crystal & symmetry & system & theory & remark & result \\
\hline
natively oxidised molybdenum (modelled by amorphous MoO3 with 4.1 OH per square nanometre) against amorphous SiO2 with 4.1 OH per square nanometre & - & initial uptake of HfCl4 after the inhibitor butanethiol (100 Pa; a layer with a one-molecule gap in each cell wherever it stays), precursor gas at 10 Pa & transition-state theory on r2SCAN+rVV10 (no better than guessing on published processes) & this method missed its lab check on sticking probabilities; first steps on ideal surfaces, not a film's selectivity; one patch of a glass that a learned potential made; the slab has a lower form; this approach missed its lab check on selectivity & lg of the uptake rate on surface-oxidised Mo relative to that on SiO2, at 150 °C 0.0; lg of the uptake rate on surface-oxidised Mo relative to that on SiO2, at 250 °C -0.1; lg of the uptake rate on surface-oxidised Mo relative to that on SiO2, at 350 °C -0.2 \\
a free-standing (001) film of 16 cation layers cut from rutile (P42/mnm) GeO2 & - & bare & r2SCAN+rVV10 & not checked against measurements & average Bader charge on the cations of cation plane 1, counting inwards from the surface (mean of the two sides) 2.38 e; average Bader charge on the cations of cation plane 2, counting inwards from the surface (mean of the two sides) 2.53 e; average Bader charge on the cations of cation plane 3, counting inwards from the surface (mean of the two sides) 2.58 e; average Bader charge on the cations of cation plane 4, counting inwards from the surface (mean of the two sides) 2.58 e; average Bader charge on the cations of cation plane 5, counting inwards from the surface (mean of the two sides) 2.59 e; average Bader charge on the cations of cation plane 6, counting inwards from the surface (mean of the two sides) 2.59 e \\
reaction Ti(CH3)2(Cp)* → Ti(CH3)2* + (Cp)* on Al-terminated Al3Ti(110) & - & - & optB88-vdW//rev-vdW-DF2 & this method puts whole depositions too far uphill & reaction energy for separately adsorbed reactants and products 0.53 eV \\
aqueous-phase [Ru(C2F3O2)(H2O)5]2+ & - & octahedral, doublet, ligand bound by 1 carboxyl O; ligand, in any protonation state: trifluoroacetate & ωB97M-V/SMD//B3LYP-D4 with 12 explicit outer waters & - & combined IAO charge of all outer-sphere H2O molecules 0.80 e \\
fluorinated α-Al2O3(0001), with 15.3 F per nm² & - & top Al atom (originally bonded to 3 O and 3 F) carrying 3 Br (the surface has 3 F fewer), 1.37 nm² cell & r2SCAN+rVV10 & - & Al Bader charge 2.42 e; total ligand charge from Bader analysis -2.33 e; outward displacement Δz of the aluminum atom 2.73 Å; bond length from the Al atom to its nearest bonded surface atom 1.87 Å; residual coordination number of the Al atom to the surface 1 \\
aqueous [SbF4(H2O)]⁻ & - & square pyramidal, singlet & ωB97M-V/SMD//B3LYP-D4 with 12 explicit outer waters & - & combined IAO charge of all outer-sphere H2O molecules -0.27 e \\
amorphous indium gallium zinc oxide with an atomic ratio of In:Ga:Zn = 3:2:1 & - & O atom (bonded to 3 In and 1 Zn; 3.04 Å from the defect) at interstitial H (charge +1; as a hydroxyl; nearest metals In at 2.4 Å, In at 2.6 Å, Ga at 2.6 Å, Ga at 2.6 Å and Zn at 2.7 Å) & r²SCAN & such values missed their lab check; a learned potential made the glass & nuclear quadrupole coupling constant C_Q of ¹⁷O 1.85 MHz; asymmetry η_Q of the quadrupole coupling tensor 0.64 \\
glassy In2O3 & - & O atom (bonded to 4 In; 3.80 Å from the defect) at interstitial H (charge -1; as H on metal; nearest metals In at 2.0 Å, In at 2.0 Å, In at 2.6 Å, In at 2.8 Å and In at 3.4 Å) & LAK on r2SCAN geometries & such values missed their lab check; a learned potential made the glass; usually not the lowest form at this charge & nuclear quadrupole coupling constant C_Q of ¹⁷O 2.57 MHz \\
SiO2-covered Si(001) (model #2) & - & Si atom (bonded to 1 O at 1.61 Å, 1 H at 1.67 Å and 2 Si at 2.36 to 2.46 Å; bonded to the added H; 0.1 Å into the Si from the interface) at interstitial H (charge +1; 0.2 Å into the Si from the interface) in a stack & HSE06 & one small model of the interface; includes a wider rearrangement of the stack; atoms move off their sites & ground-state Si partial charge from intrinsic atomic orbitals 0.70 e \\
the reaction Nb(CH3O)5(g) + 2/3 Si3H8(g) → NbSi2(s) + 5 CO(g) + 61/6 H2(g) & - & - & RPBE//rev-vdW-DF2 & this method missed its lab check, putting depositions too far uphill & ΔE_elec of reaction 8.09 eV; Δ_rG at 200 °C, p_i = 1 bar for every gas -1.88 eV; Δ_rG at 300 °C, p_i = 1 bar for every gas -3.55 eV; Δ_rG at 400 °C, p_i = 1 bar for every gas -5.23 eV \\
clean W(110) vs. amorphous SiO2 with 4.1 OH/nm² & - & initial uptake of (cyclopentadienyl)tris(dimethylamido)hafnium after the inhibitor bis(dimethylamino)dimethylsilane (100 Pa; a layer with a one-molecule gap in each cell wherever it stays), precursor gas at 10 Pa & transition-state theory on r2SCAN+rVV10 (no better than guessing on published processes) & this method missed its lab check on sticking probabilities; first steps on ideal surfaces, not a film's selectivity; one patch of a glass that a learned potential made; the slab has a lower form; this approach missed its lab check on selectivity; uptake on SiO2 may be too high; uptake on W(110) may be too high & log10(R_W(110)/R_SiO2) for uptake at 150 °C 0.1; log10(R_W(110)/R_SiO2) for uptake at 250 °C 0.8; log10(R_W(110)/R_SiO2) for uptake at 350 °C 1.7 \\
orthorhombic Ge1 Os1 Ti1 & Ima2 & after r2SCAN structural relaxation, unit cell with c < a < b & HSE06 & - & a-axis ρ₀λ figure of merit in the constant-mean-free-path approximation 35.6 ×10⁻¹⁶ Ω m²; resistivity–mean free path product for transport along b, constant-λ approximation 92.4 ×10⁻¹⁶ Ω m²; (ρ₀λ)_c, constant mean free path 93.5 ×10⁻¹⁶ Ω m²; ρλ (constant λ, from direction-averaged σ) 60.4 ×10⁻¹⁶ Ω m² \\
the reaction 4/3 AlH3(N(CH3)3)(g) + 2 MoOCl3(g) → Mo(s) + MoO2Cl2(g) + 4/3 AlCl3(g) + 4/3 N(CH3)3(g) + 2 H2(g) & - & - & RPBE//rev-vdW-DF2 & this method missed its lab check, putting depositions too far uphill & ΔE_elec of reaction -3.58 eV; Δ_rG at 200 °C, p_i = 1 bar for every gas -4.71 eV; Δ_rG at 300 °C, p_i = 1 bar for every gas -4.93 eV; Δ_rG at 400 °C, p_i = 1 bar for every gas -5.14 eV \\
transfer of one acetylacetonate ligand from adsorbed Ru(acac)3 to the Ru(0001) surface to leave adsorbed Ru(acac)2 & - & acac: acetylacetonate & r2SCAN+rVV10//rev-vdW-DF2 & the same calculation in rev-vdW-DF2 missed its lab check; an adsorbed state has a lower form, perhaps behind a barrier; DFT didn't follow the whole path & E_TS − E_IS, with the adsorbed reactant as initial state 0.37 eV \\
N solutes at the symmetric Σ11 (113)[1-10] tilt boundary in fcc Rh & - & with 1.19 solute atoms per square nanometre & PBEsol & the same calculation in r2SCAN missed its lab check & min. E_seg, E(most stable segregation site) − E(most stable site in bulk Rh) -0.44 eV \\
dimerized Si(100) (2×1) with a monolayer of H, one on each dimer atom & - & C atom (in C4H10Al; bonded to 2 H, C and Al; one of 2 alike) of the adsorbed product of the step Si-H* + AlEt3 → Si-AlEt2* + C2H6, coverage 0.85 × 10¹⁴ cm⁻² & r2SCAN ΔSCF on r2SCAN+rVV10 geometries & its lab check passed, but had no case like this; the product may have lower forms & binding energy E_b of the carbon 1s level with respect to the vacuum level of the surface without adsorbates (calibrated to one measured line) 288.32 eV \\